First-principles data

At the EAM (force field) level, FeCo2PdNi4 (P-4m2) (remark: without LO-TO splitting) shows a highest Γ-point phonon frequency of 300 1/cm.

According to PBEsol, GaScO3 (No. 160) (remark: without LO-TO splitting) has a highest Γ-point phonon frequency of 720 1/cm.

According to SevenNet-l3i5 (machine-learned potential), rock-salt ZrN (No. 225) (-1.6% [001] uniaxial strain) (remark: without LO-TO splitting) has a highest Γ-point phonon frequency of 489 1/cm.

At the PBE level, ordered ZnS0.5Se0.5 (No. 156) (+1% biaxial strain parallel to (0001)) (remark: without LO-TO splitting) shows a highest Γ-point phonon frequency of 282 1/cm.

According to RPBE, ScAlN2 (P4/mmm) (+1% uniaxial strain along [100]) (remark: without LO-TO splitting) has a highest Γ-point phonon frequency of 608 1/cm.

According to PBE+D3(BJ), GaAlSeS (P3m1) (remark: without LO-TO splitting) has a highest Γ-point phonon frequency of 474 1/cm.

According to PBEsol, Ga2AlAs2Sb (No. 156) (+1% [11-20] uniaxial strain) (remark: without LO-TO splitting) has a highest Γ-point phonon frequency of 329 1/cm.

At the SevenNet-0 (machine-learned potential) level, IrSi (No. 198) (remark: without LO-TO splitting) shows a highest Γ-point phonon frequency of 281 1/cm.